[r²SCAN+rVV10] TlAuI2 (I-42m): average volume per atom = 36.3 A^3/atom
[DFT-r2SCAN] Gd4PdAs4 (R3m): average volume per atom = 24.5 A^3/atom
[r²SCAN+rVV10] NiCr2S2Cl4 (C2/m): average volume per atom = 19.9 A^3/atom
[r²SCAN+rVV10] NaPd2AlO6 (C2/m): average volume per atom = 12.4 A^3/atom
[DFT-r2SCAN] Ba2CrRuO6 (P63mc): average volume per atom = 13.3 A^3/atom
[DFT-HSE06] KBa3MgSb3 (Pm): average volume per atom = 40.7 A^3/atom
[DFT-r2SCAN] Li2Sr (P63/mmc): average volume per atom = 32.9 A^3/atom
[DFT-r2SCAN] GdCrC2 (Amm2): average volume per atom = 13.2 A^3/atom